{"formula": "orthorhombic Y2PtZn5", "sg": "Cmcm, #63", "xc": "DFT (r2SCAN)", "resistivity times mean free path along worst axis [×10⁻¹⁶ Ω m²]": 35.9}
{"formula": "tetragonal Mg2ZrAg3", "sg": "P4/mmm, #123", "xc": "DFT (r2SCAN)", "resistivity times mean free path along worst axis [×10⁻¹⁶ Ω m²]": 25.0}
{"formula": "Ca2NiRh3Si4", "sg": "P-4m2", "xc": "DFT (r2SCAN)", "resistivity times mean free path along worst axis [×10⁻¹⁶ Ω m²]": 36.5}
{"formula": "tetragonal Ag4PdF5", "sg": "I4/m, #87", "xc": "DFT (r2SCAN)", "resistivity times mean free path along worst axis [×10⁻¹⁶ Ω m²]": 299}
{"formula": "W3Rh2Ir3", "sg": "Immm", "xc": "DFT (r2SCAN)", "resistivity times mean free path along worst axis [×10⁻¹⁶ Ω m²]": 18.5}
{"formula": "monoclinic CsTi5Te8", "sg": "C2/m, #12", "xc": "r2SCAN+rVV10", "resistivity times mean free path along worst axis [×10⁻¹⁶ Ω m²]": 146, "spin polarisation of current [%]": 82}
{"formula": "monoclinic Mo4Rh3Ir2", "sg": "C2/m, #12", "xc": "DFT (r2SCAN)", "resistivity times mean free path along worst axis [×10⁻¹⁶ Ω m²]": 15.5}
{"formula": "Y3RhGa5", "sg": "P-62m", "xc": "DFT (r2SCAN)", "resistivity times mean free path along worst axis [×10⁻¹⁶ Ω m²]": 28.8}
{"formula": "orthorhombic CoGa2", "sg": "Cmcm, #63", "xc": "DFT (r2SCAN)", "resistivity times mean free path along worst axis [×10⁻¹⁶ Ω m²]": 67.9}
{"formula": "tetragonal TaRh3Al2", "sg": "P4/mmm, #123", "xc": "DFT (r2SCAN)", "resistivity times mean free path along worst axis [×10⁻¹⁶ Ω m²]": 16.5}
{"formula": "rhombohedral Y8BiSb3Te4", "sg": "R-3m, #166", "xc": "r2SCAN+rVV10", "resistivity times mean free path along worst axis [×10⁻¹⁶ Ω m²]": 21.2}
{"formula": "orthorhombic V3SiN", "sg": "Cmcm, #63", "xc": "DFT (r2SCAN)", "resistivity times mean free path along worst axis [×10⁻¹⁶ Ω m²]": 18.4}